Simulation summary

According to SCAN+rVV10, Ag1 F4 Ni1 (Cmmm) has a formation enthalpy of -1.82 eV/atom. According to rVV10, C10H6Ga2F4N4 (C2/m) (remark: without LO-TO splitting) has a highest Γ-point phonon frequency of 3310 cm⁻¹. According to PBEsol, Ca2 O6 Rh1 Zn1 (C2/m) (at 2.5 GPa) has a V/N of 11.2 Å³/atom. According to rVV10, Au1 Ga2 La1 Ru1 (P4/nmm) has a minimum optical phonon frequency ω_min at the Γ point (imaginary modes negative) of -87.69 cm⁻¹.